At the EAM (force field) level, FePt2Ni4 (R-3m) (-0.8% biaxial strain in the (0001) plane) shows a strain energy of 1.712 meV per atom and a direction-averaged in-plane stress σ_ip (positive for tension) of -2.852 GPa.

At the PBE level, M'-yttrium tantalate (+2.25% shear strain between [010] and [100]) shows a strain energy of 1.267 meV per atom and a σ_shear of 1.428 GPa.

At the rVV10 level, GeBi2Te4 (R3m, rhombohedral) (+1.5% biaxial strain in the (0001) plane) shows a strain energy of 2.910 meV per atom and a direction-averaged in-plane stress σ_ip (positive for tension) of 0.893 GPa.

According to MACE-MPA-0 (machine-learned potential), Na4Ag4Se2TeS (I4mm, tetragonal) (+1.6% uniaxial strain along [100]) has a strain energy of 0.485 meV per atom and an applied uniaxial stress (σ > 0 for tension) of 0.412 GPa.

According to PET-OMat-S (machine-learned potential), HfNiGeSi (Pm, monoclinic) (+2.4% biaxial strain in the (001) plane, other dimensions held) has a strain energy of 13.69 meV per atom and a direction-averaged in-plane stress σ_ip (positive for tension) of 5.444 GPa.

According to SevenNet-l3i5 (machine-learned potential), ScGaN2 (P3m1, trigonal) (+3.6% shear strain between [11-20] and [0001]) has a strain energy of 2.499 meV per atom and a σ_shear of 1.685 GPa.

At the revPBE level, In2AlSbAs2 (P3m1) (+1.6% biaxial strain in the (0001) plane) shows a strain energy of 4.599 meV per atom and a direction-averaged in-plane stress σ_ip (positive for tension) of 1.447 GPa.

According to PBE, Ta4Ru2C3N3 (P-62m, hexagonal) (-1.5% biaxial strain in the (10-10) plane) has a strain energy of 10.18 meV per atom and a direction-averaged in-plane stress σ_ip (positive for tension) of -10.56 GPa.

According to PBEsol, KLiSnN2 (P-4m2) (-1% biaxial strain in the (100) plane) has a strain energy of 1.539 meV per atom and a direction-averaged in-plane stress σ_ip (positive for tension) of -1.258 GPa.

At the SevenNet-l3i5 (machine-learned potential) level, TaNbAsP (Cm, monoclinic) (-2.4% uniaxial strain along [010]) shows a strain energy of 6.057 meV per atom and an applied uniaxial stress (σ > 0 for tension) of -4.746 GPa.

At the r2SCAN level, La2TiO5 (Pnma) (+1% biaxial strain in the (010) plane) shows a strain energy of 1.514 meV per atom and a direction-averaged in-plane stress σ_ip (positive for tension) of 1.762 GPa.

At the PET-OMat-S (machine-learned potential) level, Ti3Hf2C2N3 (R3m, rhombohedral) (+2.4% biaxial strain in the (0001) plane, other dimensions held) shows a strain energy of 22.46 meV per atom and a direction-averaged in-plane stress σ_ip (positive for tension) of 13.22 GPa.